Simulation summary

crystal; symmetry; method; remark; ΔH_f [eV/atom]
Cd₄Au; No. 139; MACE-MPA-0 (machine-learned potential); -; -0.07
Ta5Nb3Au2; Amm2; DFT-LDA; doubtful: it includes the strain energy of another functional's geometry; -0.05
WRu2Ag; Cmcm; GGA-PBEsol; -; 0.33
YCu3Si2; Cmmm; HSE; -; -0.39
Al₅Nb; No. 8; GGA-PBEsol; -; -0.15
In₂LuKBr₆; No. 146; r²SCAN+rVV10; doubtful: it relaxed to a cell whose proportions differ from the given one's by over 8%; -1.68
Tl₂GaZr; No. 139; r²SCAN; -; -0.07
Al₃InN₂As₂; No. 156; DFT-LDA; -; -0.49